Calculated properties

Sr2MnFeO6 (#123) / r2SCAN+U / formation energy: -2.37 eV per atom